With ωB97M-V//r2SCAN+rVV10 with a CCSD(T) cluster correction, we obtain for the etch step (*Si)3SiF + HF(g) → (*Si)2SiF2 + *SiH (HF breaking the Si-Si back bond) on mono-H-terminated Si(111), one H per top-layer Si (1.15 nm² surface cell) (remark: not checked against measurements) a binding energy of the reactant on the surface before reaction (negative if bound) of -0.26 eV and an E(product) − E(separated reactants) of -0.55 eV. Calculations on the reaction O-BCl2* + H2O → O-BCl(OH)* + HCl (co-reactant's ligand exchange; following O-H* + BCl3 → O-BCl2* + HCl; the grafted B is bonded to one O of the surface) on α-cristobalite SiO2(101) with 4.9 single Si-OH groups per nm² (1.63 nm² surface cell) with ωB97M-V//r2SCAN+rVV10 with a CCSD(T) cluster correction (remark: not checked against measurements) yield a pre-reaction adsorption energy, negative when bound of -0.89 eV, an energy of reaction between isolated reactants and isolated products of -0.51 eV, an energy of reaction from isolated reactants to adsorbed products, before any product desorbs of -0.84 eV and an E_des of the gaseous product of 0.33 eV.